Computed values

According to DFT (r2SCAN), CsInBr3 in Imm2 (biaxial ε_∥ = -3%, (001) plane) (remark: without LO-TO splitting) has a highest zone-center phonon frequency of 234 cm⁻¹.
At the DFT (PBEsol) level, scandium(III) sulfide in C2/m shows a calculated smallest direct gap of 1.404 eV. Experimentally, Sc2S3 (Fddd) has a band gap of 2.8 eV.